NbPt (Pmma), +1.8% shear, axes [010] and [001]; PBEsol; D(E) averaged from about 0.2 eV below to about 0.2 eV above E_F 0.839 states/eV per atom; Fermi velocity averaged over the Fermi surface 4.106 10⁵ m/s; strain-induced change in total energy 1.296 meV atom⁻¹; shear stress 1.456 GPa
B2 cobalt monoaluminide (Pm-3m), +1.2% shear, axes [110] and [001]; TM; D(E) averaged from about 0.2 eV below to about 0.2 eV above E_F 0.424 states/eV per atom; Fermi velocity averaged over the Fermi surface 3.065 10⁵ m/s; strain-induced change in total energy 0.784 meV atom⁻¹; shear stress 1.959 GPa
MgTiZn (P4/nmm); r2SCAN; D(E) averaged from about 0.2 eV below to about 0.2 eV above E_F 0.610 states/eV per atom
hcp metallic rhodium; rMS-RPBEl; D(E) averaged from about 0.2 eV below to about 0.2 eV above E_F 1.611 states/eV per atom; Fermi velocity averaged over the Fermi surface 4.142 10⁵ m/s
ZrTiTe4 (P2/m), +2.4% biaxial strain in the (100) plane; r2SCAN-L; D(E) averaged from about 0.2 eV below to about 0.2 eV above E_F 0.355 states/eV per atom
CaFe2SiP (I4mm); LDA; D(E) averaged from about 0.2 eV below to about 0.2 eV above E_F 0.776 states/eV per atom
MoSi2-type Au2Al (I4/mmm); rSCAN; D(E) averaged from about 0.2 eV below to about 0.2 eV above E_F 0.226 states/eV per atom; Fermi velocity averaged over the Fermi surface 12.23 10⁵ m/s
V6CN2 (P312), on the lattice of Ta6CN2; r2SCAN+SOC; D(E) averaged from about 0.2 eV below to about 0.2 eV above E_F 0.751 states/eV per atom
MgCd4O5 (I4/m), +2% biaxial strain in the (100) plane; TM; D(E) averaged from about 0.2 eV below to about 0.2 eV above E_F 0.095 states/eV per atom
SrIrGe3 (I4mm); PBEsol; D(E) averaged from about 0.2 eV below to about 0.2 eV above E_F 0.340 states/eV per atom
MnPtCu2 (I4/mmm), +1.5% uniaxial strain along [110]; r2SCAN; D(E) averaged from about 0.2 eV below to about 0.2 eV above E_F 0.338 states/eV per atom; Fermi velocity averaged over the Fermi surface 7.155 10⁵ m/s; spin polarization near E_F -24.45 %; maximum site-projected spin moment 4.085 μ_B; strain-induced change in total energy 1.613 meV atom⁻¹; uniaxial stress (tension positive) 2.491 GPa
RbNaHgF6 (P312), in the CsNaHgF6 lattice; PBEsol; D(E) averaged from about 0.2 eV below to about 0.2 eV above E_F 1.231 states/eV per atom
hcp gold, uniaxial [11-20] strain of +1%, laterally clamped; HSE12s; D(E) averaged from about 0.2 eV below to about 0.2 eV above E_F 0.257 states/eV per atom; Fermi velocity averaged over the Fermi surface 14.59 10⁵ m/s
Mo5Pt (Cmmm); BEEF-vdW; D(E) averaged from about 0.2 eV below to about 0.2 eV above E_F 1.020 states/eV per atom
Zn2Cu (P4/nmm), (001)-plane biaxial strain: -3.6%, cell clamped out of plane; MGGAC; D(E) averaged from about 0.2 eV below to about 0.2 eV above E_F 0.200 states/eV per atom
MoTa2NbC4 (Pmmm); HISS; D(E) averaged from about 0.2 eV below to about 0.2 eV above E_F 0.320 states/eV per atom